| compound | space group | case | theory | formation energy E_f of the most favorable swap defect between two different elements [eV] |
|---|---|---|---|---|
| Ti3Si | P42/n | elements: metals | r²SCAN | 2.82 |